crystal  symmetry  case  method  remark  principal value of A(⁶⁹Ga) closest to zero [MHz]  ⁶⁹Ga principal hyperfine coupling constant (second largest in magnitude) [MHz]  gallium-69 hyperfine parameter along the principal axis of strongest coupling [MHz]
wurtzite gallium mononitride  P63mc, no. 186  Al at the Ga position neighboring Mg at the Ga position, charge 0, spin 1/2, about C1 symmetry, nucleus: Ga with 4 N at 1.90 to 1.96 Å, 1.9 Å from the atom with the most spin  DFT-HSE06  may not be the lowest state of this charge; not fully relaxed; the cell is far too small for this state; the isotropic part lacks core polarization  -33.7  -36.5  -37.0